Simulation summary

| compound | symmetry | method | ρλ along the worst axis [×10⁻¹⁶ Ω m²] |
|---|---|---|---|
| Ag2Pt2Ca5 | Cmce, No. 64 | r²SCAN | 28.1 |